| crystal | space group | theory | remark | mixing enthalpy with respect to R3 Ba3Y4O9 and R3 Ba3La4O9 [meV per atom] |
|---|---|---|---|---|
| Ba3LaY3O9 | R3, #146 | HISS+SOC | doubtful: it includes the strain energy of another functional's geometry | 4.020 |